{"compound": "(110) surface of tantalum carrying 0.8 F per nm² on the terrace", "system": "etch step *TaF + *F → TaF2(g) (the Ta is an adatom, and takes F from the terrace), 1.23 nm² slab cell", "method": "r²SCAN+rVV10", "Ta-F distance at the transition state (a bond that the reaction forms) [Å]": 2.98, "Ta-F distance at the transition state (a bond that the reaction breaks, shortest of 3) [Å]": 1.99, "Ta-F distance at the transition state (a bond that the reaction breaks, longest of 3) [Å]": 3.51, "lower bound on the transition state's imaginary frequency [cm-1]": 191}